Simulation summary

compound & system & functional & remark & piezoelectric constant d31 [pm/V] & piezoelectric constant d32 [pm/V] & piezoelectric constant d15 [pm/V] & piezoelectric constant d24 [pm/V] \\
\hline
polar orthorhombic HfO2 (space group Pca2_1) with 9.38% of the cations replaced by Ga and 9.38% by V & stress-free, one quasi-random Hf26Ga3V3O64 cell, single domain, axis 1 the long one and 3 along the polarization as counted from fluorite & r²SCAN & not checked against measurements; uncertain, as one strain is very soft & -312.6 & 47.6 & -472.6 & -11.9 \\